{"formula": "tetragonal CrGaO6Rh", "sg": "No. 102", "xc": "r2SCAN", "electrons per atom (filled shells, Ga 4s)": 0.5, "band centre from the Fermi level (filled shells, Ga 4s) [eV]": -6.51, "electrons per atom (filled shells, Ga 4p)": 0.7, "band centre from the Fermi level (filled shells, Ga 4p) [eV]": -4.84, "electrons per atom (filled shells, Cr 3d)": 3.9, "band centre from the Fermi level (filled shells, Cr 3d) [eV]": -3.28}
{"formula": "C14 Laves phase BaNa2", "sg": "No. 194", "xc": "r2SCAN", "electrons per atom (filled shells, Ba 5p)": 6.0, "band centre from the Fermi level (filled shells, Ba 5p) [eV]": -15.09}
{"formula": "NbRuTe4", "sg": "Pmn21", "xc": "r²SCAN+rVV10", "electrons per atom (filled shells, Te 5p)": 4.1, "band centre from the Fermi level (filled shells, Te 5p) [eV]": -3.05}
{"formula": "monoclinic FeMnNiS3", "sg": "No. 11", "xc": "r²SCAN+rVV10", "electrons per atom (filled shells, Ni 3d)": 8.7, "band centre from the Fermi level (filled shells, Ni 3d) [eV]": -2.35, "electrons per atom (filled shells, Mn 3d)": 5.4, "band centre from the Fermi level (filled shells, Mn 3d) [eV]": -3.47, "electrons per atom (filled shells, Fe 3d)": 6.5, "band centre from the Fermi level (filled shells, Fe 3d) [eV]": -3.77}
{"formula": "Zr2As", "sg": "Pnma", "xc": "r2SCAN", "electrons per atom (filled shells, Zr 4d)": 3.2, "band centre from the Fermi level (filled shells, Zr 4d) [eV]": -1.69, "electrons per atom (filled shells, As 4s)": 1.5, "band centre from the Fermi level (filled shells, As 4s) [eV]": -11.63, "electrons per atom (filled shells, As 4p)": 3.7, "band centre from the Fermi level (filled shells, As 4p) [eV]": -3.83}
{"formula": "RbHg2F8", "sg": "P-1", "xc": "r2SCAN", "electrons per atom (filled shells, Rb 4p)": 6.0, "band centre from the Fermi level (filled shells, Rb 4p) [eV]": -7.85, "electrons per atom (filled shells, Hg 5d)": 9.3, "band centre from the Fermi level (filled shells, Hg 5d) [eV]": -6.37, "electrons per atom (filled shells, F 2p)": 5.6, "band centre from the Fermi level (filled shells, F 2p) [eV]": -2.93}
{"formula": "tetragonal NiPd2Pt", "sg": "No. 123", "xc": "r2SCAN", "electrons per atom (filled shells, Ni 3d)": 8.7, "band centre from the Fermi level (filled shells, Ni 3d) [eV]": -1.96, "electrons per atom (filled shells, Pd 4d)": 9.3, "band centre from the Fermi level (filled shells, Pd 4d) [eV]": -3.05, "electrons per atom (filled shells, Pt 5d)": 9.0, "band centre from the Fermi level (filled shells, Pt 5d) [eV]": -3.24}
{"formula": "hexagonal SnTa2V3", "sg": "No. 194", "xc": "r2SCAN", "electrons per atom (filled shells, Ta 5d)": 4.0, "band centre from the Fermi level (filled shells, Ta 5d) [eV]": -1.78, "electrons per atom (filled shells, V 3d)": 4.0, "band centre from the Fermi level (filled shells, V 3d) [eV]": -1.44, "electrons per atom (filled shells, Sn 5s)": 1.3, "band centre from the Fermi level (filled shells, Sn 5s) [eV]": -8.70}
{"formula": "monoclinic C11H10Br2N4", "sg": "No. 15", "xc": "r²SCAN+rVV10", "electrons per atom (filled shells, Br 4p)": 5.0, "band centre from the valence band top (filled shells, Br 4p) [eV]": -2.80}
{"formula": "orthorhombic AsBiPd3", "sg": "No. 71", "xc": "r2SCAN", "electrons per atom (filled shells, As 4s)": 1.6, "band centre from the Fermi level (filled shells, As 4s) [eV]": -11.98, "electrons per atom (filled shells, As 4p)": 3.5, "band centre from the Fermi level (filled shells, As 4p) [eV]": -4.88}
{"formula": "cubic BCl15Th6", "sg": "No. 229", "xc": "r²SCAN+rVV10", "electrons per atom (filled shells, Th 6d)": 2.2, "band centre from the Fermi level (filled shells, Th 6d) [eV]": -4.02, "electrons per atom (filled shells, Th 5f)": 0.5, "band centre from the Fermi level (filled shells, Th 5f) [eV]": -3.66, "electrons per atom (filled shells, B 2p)": 2.4, "band centre from the Fermi level (filled shells, B 2p) [eV]": -1.69}
{"formula": "tetragonal Co2NbRh", "sg": "No. 123", "xc": "r2SCAN", "electrons per atom (filled shells, Nb 4d)": 4.2, "band centre from the Fermi level (filled shells, Nb 4d) [eV]": -3.30, "electrons per atom (filled shells, Co 3d)": 7.8, "band centre from the Fermi level (filled shells, Co 3d) [eV]": -2.08, "electrons per atom (filled shells, Rh 4d)": 8.3, "band centre from the Fermi level (filled shells, Rh 4d) [eV]": -3.27}
{"formula": "tetragonal Ba2Ga3Pt4Sn", "sg": "No. 115", "xc": "r2SCAN", "electrons per atom (filled shells, Ga 4p)": 2.2, "band centre from the Fermi level (filled shells, Ga 4p) [eV]": -3.20, "electrons per atom (filled shells, Sn 5s)": 1.5, "band centre from the Fermi level (filled shells, Sn 5s) [eV]": -7.47, "electrons per atom (filled shells, Sn 5p)": 2.8, "band centre from the Fermi level (filled shells, Sn 5p) [eV]": -3.27}
{"formula": "monoclinic B2Ba2O5", "sg": "No. 14", "xc": "r2SCAN", "electrons per atom (filled shells, Ba 5p)": 5.9, "band centre from the valence band top (filled shells, Ba 5p) [eV]": -10.41, "electrons per atom (filled shells, B 2p)": 1.1, "band centre from the valence band top (filled shells, B 2p) [eV]": -4.02, "electrons per atom (filled shells, O 2p)": 5.1, "band centre from the valence band top (filled shells, O 2p) [eV]": -2.24}
{"formula": "triclinic C16H10F4I2N6O2", "sg": "No. 2", "xc": "r²SCAN+rVV10", "electrons per atom (filled shells, C 2p)": 2.4, "band centre from the valence band top (filled shells, C 2p) [eV]": -5.56, "electrons per atom (filled shells, H 1s)": 0.6, "band centre from the valence band top (filled shells, H 1s) [eV]": -6.61, "electrons per atom (filled shells, O 2p)": 4.7, "band centre from the valence band top (filled shells, O 2p) [eV]": -2.96}
{"formula": "tetragonal GaMg4Pt5", "sg": "No. 123", "xc": "r2SCAN", "electrons per atom (filled shells, Pt 5d)": 9.3, "band centre from the Fermi level (filled shells, Pt 5d) [eV]": -3.54, "electrons per atom (filled shells, Ga 4s)": 1.1, "band centre from the Fermi level (filled shells, Ga 4s) [eV]": -8.36, "electrons per atom (filled shells, Ga 4p)": 2.4, "band centre from the Fermi level (filled shells, Ga 4p) [eV]": -5.16}